F-decorated O vacancy near the interface of amorphous SiO$_2$ on amorphous InGaZnO$_4$ (interface model 2), 1.3 Å into the amorphous InGaZnO4 from interface 2 by HISS (remark: one site in one model; shallow levels aren't counted) -> stable defect charge from VBM to CBM of amorphous InGaZnO$_4$ 1 e
oxygen vacancy with incorporated hydrogen near the interface between amorphous Al$_2$O$_3$ and the amorphous InGaZnO$_4$ beneath it, 0.7 Å into the amorphous InGaZnO4 from interface 2 by DFT (r2SCAN) (remark: one site in one model; shallow levels aren't counted; the passivant doesn't stay bonded at the defect) -> stable defect charge from VBM to CBM of amorphous InGaZnO$_4$ 3 e